Calculated properties

Crystal & Space group & System & Method & Remark & Result \\
\hline
TiPt8 & - & thin film exposing the (100) face, ca. 8 Å thick, outermost platinum exchanged for palladium & r²SCAN & - & WF 4.66 eV \\
Pd3PtGe2 & C2/c, no. 15 & (001)-oriented surface, 3.8 Å slab & BLYP & - & density of states within about 0.2 eV of the Fermi energy 0.416 states/eV per atom \\
ordered Sr2Pd3ZnAl3.5Ga0.5 & I-42m, no. 121 & - & HSE06 & - & formation energy from the elements -0.68 eV/atom \\
Ta5W2CN6 & P3m1, no. 156 & Ti dopant on a W site (site 2 of 2), Ti doping level: 25% & HSE06 & - & density of states within about 0.4 eV of the Fermi energy 0.239 states/eV per atom \\
Nb4TaIr11 & Ama2 & far pair & mBEEF & - & density of states within about 0.4 eV of the Fermi energy 0.486 states/eV per atom \\
CaZnIn4 & Cmcm, no. 63 & (110)-oriented surface, 13.0 Å slab & MACE-MPA-0 (machine-learned potential) & - & E_surf 0.51 J/m^2 \\
MgZn2S2Se & Imm2, no. 44 & (010)-oriented surface, 11.8 Å slab & r²SCAN & - & E_surf 0.54 J/m^2 \\
2H-ScCuO2 & - & Ir dopant on a Cu site, substitution level 1/8 & r²SCAN & - & ΔE_sub 2.73 eV \\
Ag3Cu4 & I4/mmm, no. 139 & (100)-oriented surface, 7.1 Å slab & LDA & - & density of states within about 0.2 eV of the Fermi energy 0.332 states/eV per atom \\
Nb7Mo5 & Cmmm, no. 65 & neutral interstitial N atom, 24 atoms/cell & r²SCAN & - & density of states within about 0.4 eV of the Fermi energy 0.643 states/eV per atom \\
6H-perovskite Ba3CaRu2O9 & - & neutral interstitial Ca, 30-site supercell, all Δμ = 0 relative to the elemental phases & N12 & not the ground state; doubtful: it includes the strain energy of another functional's geometry & defect formation enthalpy ΔHf -0.57 eV \\
AuPd2InSn2 & P-3m1, no. 164 & (10-10)-oriented surface, 4.0 Å slab & PBEsol & - & density of states within about 0.2 eV of the Fermi energy 0.548 states/eV per atom \\